Computed values

Within PBEsol on r2SCAN geometries, the recoil ejection of H from the surface of Si(111), with one H on each top Si atom, then modified (added HCl: 2.6 per nm²) (kick along the outward normal to the H atom, which has 1 H-Si bond to the surface and lies 0.70 Å below the highest atom, 1.15 nm² cell at 0 K) (remark: the same calculation in r2SCAN missed its lab check on differences between elements' cohesive energies) is found to have a frozen-atom removal energy (to take neutral H far away with every atom frozen) of 3.62 eV.